Computed values

PBEsol predicts that a Te substitutional on P (site 2 of 2) in α-CdP2 (1 of 16 replaced) has an energy of substitution of 1.32 eV.
HSE06 gives the (11-20) face of Ba2Zn2O2SeTe (P3m1, trigonal) (8.4-Å-thick slab) an ionization potential (IP) of 4.77 eV.
AM05 predicts that the (11-20) face of Rb2O (R-3m, rhombohedral) (8.3-Å-thick slab) has an ionization potential (IP) of 1.21 eV.
HSE06 predicts that a Pb substitutional on Ti in TiO2-II (Pbcn, orthorhombic) (1 of 8 replaced) (remark: doubtful: it includes the strain energy of another functional's geometry) has an energy of substitution of 7.83 eV.
HISS predicts that a Fe substitutional on Ru in Y5Ru2O12 (C2/m, monoclinic) (1 of 4 replaced) has a computed maximum gap around the Fermi energy of 2.257 eV, a computed energy gap between occupied and unoccupied states of 2.257 eV, a total spin moment m_s of the cell of 12 μB and a largest local magnetic moment (spin contribution) of 3.463 μB.
HISS predicts that Ba3IrO7 (P4/mbm, tetragonal) has a magnetization M of 0.27 μB per atom.
PBEsol predicts that W substituting for Zr in ZrTiPd (P4/nmm) (1 in 8) has a mean density of states in a window of roughly ±0.4 eV centred on E_F of 0.860 states/eV per atom.
HISS predicts that an As substitutional on P in KGaPH (P3m1, trigonal) (x_As = 25%) (remark: doubtful: differences from other cells or methods may come from unequal k-meshes, smearings or other settings) has a computed maximum gap around the Fermi energy of 3.000 eV and a computed energy gap between occupied and unoccupied states of 3.000 eV.